LaY2Mg3Rh2Pt in Amm2
functional: r2SCAN
elastic constant C44: 27.6 GPa
elastic constant C55: 42.2 GPa
elastic constant C66: 40.8 GPa